DFT results

At the r²SCAN ΔSCF on r²SCAN+rVV10 geometries level, a surface Zn atom (bonded to 2 O and F, and to F of the adsorbate; 2.7 Å below the adsorbate-free surface's top heavy atom) beside reacted F2 (split into 2 × F (on Zn)) on fluorinated wurtzite ZnO(10-10) (F coverage 11.9 nm⁻²) (surface concentration Γ = 0.75 nm⁻²) (remark: its lab check passed, but had no case like this; the surface is metastable, as it has a lower form; other products may be lower) shows a XPS chemical shift of Zn 2p3/2 from the substrate component of 0.89 eV, a Zn 2p3/2 initial-state shift vs. the substrate line of 0.36 eV and a final-state (screening) contribution to the Zn 2p3/2 binding energy shift from the substrate line of 0.53 eV.